Simulation summary

Compound, Case, Functional, Remark, Result
Be-for-W substitution in amorphous W₅₀Si₂₀N₃₀, "sample mean, one value per site", RPBE on r2SCAN geometries, not checked against measurements; a learned potential made the glass; some hops differ from the host atom's; only 1 site gave a value; sites were chosen for an easy hop of the host's atom, binding energy of the solute–V_W pair at neighbouring sites (positive = bound) 0.10 eV; excess activation energy of vacancy-mediated hopping over W's own (hop barrier difference less vacancy binding) -1.62 eV
Nb-for-W substitution in amorphous W₄N, "sample mean, one value per site", RPBE on r2SCAN geometries, not checked against measurements; a learned potential made the glass; only 2 sites gave a value; sites were chosen for an easy hop of the host's atom, binding energy of the solute–V_W pair at neighbouring sites (positive = bound) 0.13 eV; excess activation energy of vacancy-mediated hopping over W's own (hop barrier difference less vacancy binding) -0.71 eV
Ta-for-W substitution in amorphous W₃₆Si₁₄N₅₀, "sample mean, one value per site", RPBE on r2SCAN geometries, not checked against measurements; a learned potential made the glass; some hops don't start from their lowest state; sites were chosen for an easy hop of the host's atom, binding energy of the solute–V_W pair at neighbouring sites (positive = bound) 0.22 eV; hopping barrier to a neighbouring vacant W site 1.27 eV; excess activation energy of vacancy-mediated hopping over W's own (hop barrier difference less vacancy binding) -0.32 eV
Cu-for-W substitution in amorphous W₃₉Si₂₃N₃₈, "sample mean, one value per site", RPBE on r2SCAN geometries, not checked against measurements; a learned potential made the glass; some hops differ from the host atom's; only 2 sites gave a value; sites were chosen for an easy hop of the host's atom, binding energy of the solute–V_W pair at neighbouring sites (positive = bound) 0.51 eV; excess activation energy of vacancy-mediated hopping over W's own (hop barrier difference less vacancy binding) -0.91 eV
Be-for-W substitution in amorphous W₂N, "sample mean, one value per site", RPBE on r2SCAN geometries, not checked against measurements; a learned potential made the glass; only 2 sites gave a value; sites were chosen for an easy hop of the host's atom, binding energy of the solute–V_W pair at neighbouring sites (positive = bound) 0.17 eV; excess activation energy of vacancy-mediated hopping over W's own (hop barrier difference less vacancy binding) -1.11 eV
Sb-for-W substitution in amorphous Ta₄₀W₃₅Si₂₅, "sample mean, one value per site", RPBE on r2SCAN geometries, not checked against measurements; a learned potential made the glass; only 1 site gave a value; sites were chosen for an easy hop of the host's atom, binding energy of the solute–V_W pair at neighbouring sites (positive = bound) 0.27 eV
Ti-for-W substitution in amorphous W₆₄B₂₀N₁₆, "sample mean, one value per site", r²SCAN, not checked against measurements; a learned potential made the glass; sites were chosen for an easy hop of the host's atom, binding energy of the solute–V_W pair at neighbouring sites (positive = bound) 0.34 eV
Hf-for-W substitution in amorphous Ru₄₆W₂₈N₂₆, "sample mean, one value per site", PBEsol on r2SCAN geometries, not checked against measurements; a learned potential made the glass; only 2 sites gave a value; sites were chosen for an easy hop of the host's atom, binding energy of the solute–V_W pair at neighbouring sites (positive = bound) -0.18 eV; hopping barrier to a neighbouring vacant W site 0.81 eV; excess activation energy of vacancy-mediated hopping over W's own (hop barrier difference less vacancy binding) -0.30 eV
Pd on W's site in amorphous WSi2, mean over sites, RPBE on r2SCAN geometries, not checked against measurements; a learned potential made the glass; sites were chosen for an easy hop of the host's atom, binding energy of the solute–V_W pair at neighbouring sites (positive = bound) 0.34 eV; hopping barrier to a neighbouring vacant W site 1.04 eV; excess activation energy of vacancy-mediated hopping over W's own (hop barrier difference less vacancy binding) -1.53 eV